Calculated properties

With DFT-r2SCAN, we obtain for GaAlN2 in Pna21 (temperature: 300) a lattice thermal conductivity κ_L in the c direction at 300 K from the phonon BTE with the r2SCAN functional of 108.63 W/(m K).
With phonons at Γ and the response to a field (r²SCAN+rVV10), we obtain for rhombohedral RbMg4P3 in R-3m, rhombohedral a static relative permittivity supplied to AMSET of 11.3 and an effective phonon energy for polar optical scattering of 31 meV.